DFT results

MgSeTe₄Zn₄ (R3m) by LDA => hole effective mass (harmonic mean over directions) 0.254 mₑ
Cl₆LiSrTl (P312) by r2SCAN+D4 => hole effective mass (harmonic mean over directions) 1.430 mₑ
KN3 (P4/mmm) by r2SCAN => hole effective mass (harmonic mean over directions) 2.004 mₑ
Al5P2As3 (I-4m2) by WC => hole effective mass (harmonic mean over directions) 0.294 mₑ
MgS₅Sr₄ (I4/mmm) by PBEsol => hole effective mass (harmonic mean over directions) 0.577 mₑ, GH 35.22 GPa, Young's modulus E in the Hill approximation 87.08 GPa, single-crystal elastic constant C11 98.16 GPa, single-crystal elastic constant C12 44.00 GPa
Rb2TlTaSe4 (I-42m) by PBEsol (remark: doubtful) => hole effective mass (harmonic mean over directions) 0.965 mₑ
Sc2YAlN4 (P4mm) by HLE17 => hole effective mass (harmonic mean over directions) 0.475 mₑ
AsCdClO₂ (P2₁/m) by r2SCAN => hole effective mass (harmonic mean over directions) 1.491 mₑ
AcBLi₂S₄ (I4̄2m) by AK13 => hole effective mass (harmonic mean over directions) 1.013 mₑ
HgZnSTe (I212121) by LDA (remark: doubtful: the gap is so narrow that the bands may be inverted) => hole effective mass (harmonic mean over directions) 0.083 mₑ
Br₅ClNa₂Th (Cm) by r2SCAN+D3(BJ) (remark: doubtful) => hole effective mass (harmonic mean over directions) 1.581 mₑ
BaLaNO (R3m) by PBEsol => hole effective mass (harmonic mean over directions) 1.069 mₑ